When wurtzite lithium bromide (space group P63mc) (-3% uniaxial strain along [1-100]) is calculated with GW (G0W0@PBE), the theoretical bandgap energy is 7.37 eV. When unstrained LiBr (NaCl structure, Fm-3m) is measured, the band gap is 7.95 eV.
When half-Heusler TiNiSi is calculated with DFT-PBE (remark: doubtful), the mean high-frequency relative permittivity is 21.64 and the directionally averaged long-wavelength refractive index is 4.652.